First-principles data

## Cu(NH3)2Br in C2/c
HSE results
calculated Eg (direct): 3.50 eV
calculated band gap with SOC: 3.50 eV